Q: What does HSE06 ΔSCF on r²SCAN geometries give for In on Hf's site next to interstitial Li in monoclinic HfO2 (P21/c) (charge 0, atom: O with 2 Hf at 2.04 to 2.12 Å, 1 Li at 2.09 Å and 1 In at 2.17 Å, 2.1 Å from the defect) (remark: such values missed their lab check)?
A: The O 1s core-level shift relative to the same site in the perfect crystal is -0.18 eV and the O 1s BE shift referenced to the mean over O sites in the pristine host is -0.44 eV.

Task: estimate the PBEsol ΔSCF on r²SCAN+rVV10 geometries result for an O atom (in C5H2F5O2; bonded to H and C, and to Al of the surface; donating an H bond to O) of reacted hexafluoroacetylacetone (enol) (split into C5H2F5O2 (on Al and N) and F (on Al)) on bare (10-10) face of AlN (surface coverage 1.08 nm⁻²) (remark: not checked against measurements; other products may be lower).
Answer: ΔE<sub>B</sub>(O 1s) relative to O bonded to H and C in the free Hhfac molecule -1.01 eV